Calculated properties

(110) FrAu surface (Pm-3m, no. 221) by r²SCAN → ionization energy 3.94 eV
Ba3Bi4 (C2/m, no. 12), treated as non-magnetic by r²SCAN → volume 40.2 Å³/atom
Fe21Ga9O40 (C2) by r2SCAN+U → volume 10.6 Å³/atom
Al2TaO5 (P1, no. 1) by r²SCAN → volume 9.7 Å³/atom